First-principles data

Zn3Mg3S4Se2 (Cm), neutral Mg-on-Se antisite defect (next to 1 Mg and 3 Zn), 36-site supercell, all Δμ = 0 relative to the elemental phases | HSE06 | formation energy: 4.78 eV
Ir3Ti2Zr3 (P6_3/mcm), neutral Ti-on-Ir antisite defect, 32-site supercell | r2SCAN | density of states within about 0.4 eV of the Fermi energy: 0.990 states/eV per atom
Hf2Ta2C3N (Pmmm), neutral Hf vacancy (next to 4 C and 2 N), 32-atom cell | MS1 | density of states within about 0.4 eV of the Fermi energy: 0.189 states/eV per atom
CuAu3 (P6_3/mmc), (0001) face, film thickness 11.7 Å | SevenNet-l3i5 (machine-learned potential) | γ_surf: 0.70 J/m2
Pb3S2Se (Immm), (001) face, film thickness 12.7 Å | r2SCAN+SOC | E_vac − E_CBM: 3.85 eV
InKGe2O6 (C2/c), (001) face, film thickness 8.2 Å | LDA | calculated Eg (direct): 0.646 eV
In4SbSe3 (I4/mmm), (100) face, film thickness 11.8 Å | HSE06 | work function: 4.25 eV
V5Se4 (I4/m), Ag substituting for V (12-fold site), 1 in 15 | BEEF-vdW | density of states within about 0.4 eV of the Fermi energy: 0.832 states/eV per atom
CrCoS2Br2 (P2_1/m), 2D sheet, thickness of 2 layers | rev-vdW-DF2 | ionization energy: 5.84 eV
Sr2NF (Fd-3m), (001) face, film thickness 13.2 Å | r2SCAN | γ_surf: 0.54 J/m2
ordered Hf0.5Zr0.5Ge (Pmc2_1), (010) face, film thickness 10.7 Å | HSE06 | work function: 3.81 eV
In7MgAu4 (Fd-3m), distant pair | optB88-vdW | density of states within about 0.4 eV of the Fermi energy: 0.344 states/eV per atom
Rb2ZrBr5Cl (I4mm) | MS1 | volume: 35.8 Å^3/atom
BaPbTa2O6 (P4/mmm) | LDA | calculated electronic band gap: 0.00 eV
Ti2Sr2AsSbOF2 (I4mm), (100) face, film thickness 4.0 Å | HSE06 | ionization energy: 3.51 eV
Ir2YP2, (100)-oriented film, with a thickness of about 8 Å, orientation given in the ordered crystal's own axes | HISS | work function: 4.33 eV